First-principles data

## R-type WSe₂ homobilayer with AbA BcB stacking, biaxial strain of +1%, stacking sequence read from the bottom up, capital letters denote anions
rev-vdW-DF2 with spin-orbit coupling results
remark: not checked against measurements
valence-band maximum (VBM) at K vs. vacuum above the slab: -5.121 eV
share of the VBM partial charge density in layer 1 from the bottom: 1 %
share of the VBM partial charge density in layer 2 from the bottom: 99 %
conduction band edge E_c at 0.56 of the Γ–K distance from the zone center, relative to the vacuum level on the upper side: -4.009 eV
proportion of the conduction-band-edge state localised in layer 1 from the bottom: 61 %
proportion of the conduction-band-edge state localised in layer 2 from the bottom: 39 %

## 5-layer stack of WS2 in AbA BcB CaC BcB CbC stacking, site letters run upward through the stack, cations lowercase and anions uppercase
rev-vdW-DF2 with spin-orbit coupling results
remark: not checked against measurements
VBM at Γ relative to the vacuum level above: -5.329 eV
share of the VBM partial charge density in layer 1 from the bottom: 4 %
share of the VBM partial charge density in layer 2 from the bottom: 24 %
share of the VBM partial charge density in layer 3 from the bottom: 44 %
share of the VBM partial charge density in layer 4 from the bottom: 24 %
share of the VBM partial charge density in layer 5 from the bottom: 4 %